Hf2SnSSe5 [P3m1], Zr substituting for Sn, 1 in 4 by r2SCAN+D3(BJ) -> substitution energy E_sub -2.80 eV
ordered InP0.75As0.25 [P3m1] by PET-MAD-S 1.6 (machine-learned potential) -> lowest q = 0 optical phonon frequency ν_opt (minus sign if imaginary) 40.81 cm-1
W2IrPt [P4/mmm] by r2SCAN meta-GGA -> a-axis length 2.736 angstrom, c-axis lattice parameter 8.055 angstrom
CaAg2TeSe4 [Imma], (110) surface, 11.3 Å film by r2SCAN meta-GGA -> surface energy 0.27 J m-2